Simulation summary

The neutral Rh vacancy (VRh) (5-fold site) in CaRh2Al2 (P4/nmm) (30 atoms per supercell, pure elements as reference) was studied in vdW-DF2 (remark: doubtful: it includes the strain energy of another functional's geometry), where its ΔEf equals 2.17 eV.